Simulation summary

Task: estimate the r2SCAN+rVV10 result for sphalerite TeZn.
Answer: magnetic moment 0.0 μ_B/atom